DFT results

When TiGe₂(010) on In(101) is calculated with r2SCAN+rVV10, the work of separation is 1.43 J/m², the shortest distance across is 2.76 Å and the contact potential is 0.643 eV. We ran r2SCAN+rVV10 on Rb₂Se(111) on GaS(0001) and found that its work of separation is 0.180 J/m², its shortest distance across is 3.36 Å and its interface dipole is -1.12 eV. When PdSe₂(001) on CuGaO₂(011̄2) is calculated with r2SCAN+rVV10, the work of separation is 0.579 J/m², the shortest distance across is 2.70 Å and the interface dipole is -0.0290 eV. When As₂Te₃(001) on Sb₂Te₃(0001) is calculated with r2SCAN+rVV10, the work of separation is 0.312 J/m², the shortest distance across is 3.34 Å and the interface dipole is 0.0552 eV. We ran r2SCAN+rVV10 on YPt₃(111) on SrZnO₂(001) (remark: this method failed a lab check: work of separation) and found that its work of separation is 1.81 J/m². When I4/mmm In(101) on P-6m2 MoP(10-11), fit 2 is calculated with r2SCAN+rVV10, the work of separation is 2.35 J/m², the shortest distance across is 2.78 Å and the contact potential is -0.427 eV. When Ti₃AlN(111) on LaB₆(111) is calculated with r2SCAN+rVV10, the work of separation is 3.92 J/m², the shortest distance across is 2.37 Å and the contact potential is 0.748 eV. We ran r2SCAN+rVV10 on ZnSiAs₂(101) on AlInP₂(100) [zincblende (110)] and found that its work of separation is 1.01 J/m², its shortest distance across is 2.25 Å and its interface dipole is -0.0915 eV. We ran r2SCAN+rVV10 on RhTe(101̄0) on PdTe(101̄0) and found that its work of separation is 1.52 J/m², its shortest distance across is 2.71 Å and its contact potential is -0.177 eV. When AgTcO₄(001) on SrTe(100) is calculated with r2SCAN+rVV10, the work of separation is 0.633 J/m², the shortest distance across is 2.55 Å and the interface dipole is 0.837 eV. We ran r2SCAN+rVV10 on BaAg₂(011) on Cu(100), coincidence cell 2 and found that its work of separation is 1.83 J/m², its shortest distance across is 2.57 Å and its contact potential is -2.27 eV. When K₂HgO₂(001) on ZnSe(110) is calculated with r2SCAN+rVV10, the work of separation is 0.181 J/m², the shortest distance across is 3.28 Å and the interface dipole is -0.458 eV. We ran r2SCAN+rVV10 on Li(110) on Ti₃AlN(100) and found that its work of separation is 1.79 J/m², its shortest distance across is 2.93 Å and its contact potential is -0.842 eV. We ran r2SCAN+rVV10 on the Ir(111)/BaO-terminated cubic perovskite-structured BaZrO₃(001) interface (remark: this method failed a lab check: a work of adhesion's change between two substrates) and found that its work of separation is 0.860 J/m², its work of adhesion (at most twice the metal's surface energy) is 0.861 J/m² and its contact angle is 135 degrees. When Fm-3m Ir(100) on I4/mmm NbGa3(001) is calculated with r2SCAN+rVV10, the work of separation is 5.80 J/m², the shortest distance across is 2.64 Å and the contact potential is 1.32 eV. We ran r2SCAN+rVV10 on AlGaN₂(010) [wurtzite (10-10)] on ZnO(101̄0) and found that its work of separation is 3.26 J/m², its shortest distance across is 1.92 Å and its interface dipole is 0.0838 eV.